With HSE06 hybrid DFT, we obtain for cubic Bi1 Ca1 Na1 (space group F4̄3m) a calculated energy gap of 1.54 eV.

With HSE06 hybrid DFT, we obtain for Fr2TiF6 (space group P63mc) a calculated energy gap of 7.33 eV.